At the HSE level, a (001)-oriented Cu2NiSn4 surface (C2/m) (15.4 Å film) (remark: doubtful) shows a workfunction of 4.12 eV.
According to GGA-PBEsol, strontium at the barium position (site 2 of 2) in Ba2NiP (R3m) (1 in 14) has a density of states within about 0.4 eV of the Fermi energy of 0.665 states/eV per atom.
At the HSE level, Ba3Ca (C2/m) shows a density of states within about 0.4 eV of the Fermi energy of 1.377 states/eV per atom.
According to GGA-PBEsol, Sb substituting for V in α-Sr2VO4 (I4/mmm) (1 in 5) has a density of states within about 0.4 eV of the Fermi energy of 0.245 states/eV per atom, a spin polarisation in the vicinity of the Fermi level of 77.17 %, a total spin moment ms of the cell of 4.674 μ_B and a largest atomic spin magnetic moment of 0.888 μ_B.
At the MACE-MPA-0 (machine-learned potential) level, the (110) surface of Hf5Mn4Ga (P4/mmm) (6.7 Å film) shows a surface energy of 1.88 J m-2.
According to evGW0@r²SCAN, SeTe5Zn6 (Pm) has a calculated max. energy gap near EF of 2.027 eV and a calculated gap between the highest occupied and lowest unoccupied levels of 2.027 eV.
According to r²SCAN, Ga substituting for Zn (next to 1 S and 3 Te) in CdZn3S2Te2 (R3m) (1 in 12) has a length of lattice vector a of 4.155 Å, a c lattice constant of 41.23 Å, an avg. dopant–NN distance (4 neighbors) of 2.571 Å and an atomic volume change ΔΩ/Ω0 of 1.423 %.
According to HISS+SOC, OsRuTe4 (P2/m) has a calculated minimum direct band gap of 1.826 eV.
According to GGA-PBEsol, a neutral silver-site vacancy in AgBaTbTe3 (Cmcm) (36-atom cell) (remark: not the ground state) has an avg. 1NN radial relaxation around the defect (+ outward, − inward) of -0.083 Å and a largest displacement magnitude among host-lattice atoms of 0.120 Å.
According to GFN1-xTB (tight binding), Ge6PbSi4Sn (C2) has a compression modulus of 71 GPa.
At the mBEEF level, a (10-11)-oriented Ag2Mg6Pt surface (P-3m1) (14.7 Å film) (remark: doubtful: it includes the strain energy of another functional's geometry) shows a surface energy of 0.85 J m-2.
At the r²SCAN level, a (101)-oriented Cd2GeSe4 surface (I-42m) (5.2 Å film) shows a calculated band gap of 2.47 eV.